First-principles data

With r²SCAN, we obtain for In in −1% strained Si(001) in the presence of Cl (Δμ = −0.56 eV) a surface energy γ of 0.992 J/m^2, a clearing chemical potential of -0.986 eV and a chemical-potential margin to the nearest phase boundary of 0.43 eV.